{"compound": "tetragonal Y₂CdSe₄", "space_group": "I4₁/amd", "system": "phosphorus at the selenium position, 1 in 16", "method": "DFT-HSE06", "remark": "doubtful: it includes the strain energy of another functional's geometry", "substitution energy [eV]": 3.13}